* β-phase Ga2O3 (C2/m) doped on O sites to Se/(Se + O) = 1.11 at.% (6.3×10²⁰ Se atoms/cm³), periodic array of neutral dopants, site beside 3 Ga (1 of them tetrahedral), at the undoped r2SCAN lattice, no spin-orbit coupling: LAK on r²SCAN geometries (remark: not checked against measurements) calculated Ē(Se p, gap) − E_V 0.65 eV, calculated bottom of the Se p level in the gap, above the valence band edge 0.54 eV, calculated E_top(Se p gap level) − E_VBM 0.75 eV, electron filling of the selenium p level in the bandgap 100 %, share on Se of the Se p level in the gap 35 %